First-principles data

MS2 gives Pb3Si5 (C222) a density of states within about 0.2 eV of the Fermi energy of 0.447 states/eV per atom.

DFT-PBEsol predicts that HfGeSi4N8 (Pm) (+2.4% biaxial strain in the (001) plane) has a hole effective mass (harmonic mean over directions) of 1.217 m₀, an E_strain of 13.99 meV per atom and a mean in-plane stress σ_∥ (positive = tensile) of 7.798 GPa.

optB88-vdW predicts that monoclinic intermetallic CoAg2Cu (P2/m, monoclinic) (under biaxial strain of +1.6% in the (010) plane, other dimensions fixed) has a net magnetic moment μ of 0.36 Bohr magnetons per atom.

DFT-PBE gives hexagonal WSi2 (P6222) (-3.6% biaxial strain in the (0001) plane, other dimensions held) a lowest zone-center optical phonon frequency (negative if imaginary) of 158.7 1/cm.

DFT (LDA) gives hexagonal molybdenum nickel phosphide Mo2Ni3P (P63/mmc, hexagonal) (under biaxial strain of -2.25% in the (10-10) plane, other dimensions fixed) a density of states within about 0.4 eV of the Fermi energy of 0.795 states/eV per atom.

DFT-r2SCAN predicts that orthorhombic Sr3ZrHfTiO9 (Amm2, orthorhombic) (-1.5% (100) biaxial strain) has a theoretical direct gap E_g,dir of 3.397 eV.

DFT-PBE gives monoclinic intermetallic Fe6Co2PtNi3 (Pm, monoclinic) (-1.2% (001) biaxial strain) a maximum distance from Fe to its first-shell neighbors of 2.730 angstrom and a lattice strain perpendicular to the (001) planes of 1.683 %.

PBE+U predicts that orthorhombic hafnium tungsten titanium oxide HfWTiO6 (Imm2, orthorhombic) (remark: doubtful: the run may have ended in a false, metastable or unconverged electronic or spin state) has a net magnetic moment μ of 0.04 Bohr magnetons per atom.

PBEsol+D3(BJ) gives rhombohedral ordered Mg0.2Zn0.8O (R3m, rhombohedral) a hole effective mass (harmonic mean over directions) of 0.538 m₀.

DFT-PBEsol gives ZnCdC2O6 (R-3) a density of 4.773 g/cm3, a mean NN distance of 1.475 angstrom, a length of lattice vector a of 4.804 angstrom, a c lattice constant of 15.55 angstrom and a mean distance d_avg of the 6 nearest atoms from the Cd site of 2.304 angstrom.

DFT-PBE gives Fe (Fm-3m) (remark: doubtful) a density of states within about 0.2 eV of the Fermi energy of 1.734 states/eV per atom and an average v_F of 3.572 10⁵ m/s.

MS2 gives SiO2 (P6422) (+3% biaxial strain in the (0001) plane) (remark: doubtful) a hole effective mass (harmonic mean over directions) of 2.581 m₀.

DFT-r2SCAN predicts that cubic rubidium molybdenum indium fluoride RbMoIn2F6 (Fm-3m, cubic) has a conduction-band effective mass of 0.52 m₀.

DFT-r2SCAN predicts that monoclinic MnSb2S4 (C2/m, monoclinic) (-0.75% (001) biaxial strain) has a largest atomic spin magnetic moment of 4.385 μB.

DFT-PBE predicts that YScN2 (P4/mmm) (-4.5% uniaxial strain along [100]) has an E_strain of 28.92 meV per atom and a uniaxial normal stress (compression negative) of -15.86 GPa.

When GaAs (F-43m) is measured, the bulk modulus is 78.9 GPa (zincblende, low-temperature limit). PET-MAD-S 1.6 (machine-learned potential) gives zinc-blende GaAs (F-43m) a bulk modulus K of 63 GPa.